First-principles data

Formula  Space group  Theory  Energy per atom referenced to the P41212 structure [meV per atom]
Se2Te  P-3m1  RPA@r²SCAN  -79.05
SiO2  Fd-3m  rigid-ion Morse (force field)  15.90